Crystal & Symmetry & Method & Specific surface energy [J m⁻²] \\
\hline
(0001) BN surface & P-62c, hexagonal & r²SCAN+D4 & 0.16 \\
(11-20) NiV$_3$O$_6$ surface & R3, rhombohedral & r2SCAN & 1.39 \\
(11-2) Hf$_3$CoIrCuInSb$_2$ surface & Pm, monoclinic & r2SCAN & 0.98 \\
(110) KSn$_2$I$_4$Cl surface & Cmcm, orthorhombic & r2SCAN & 0.07 \\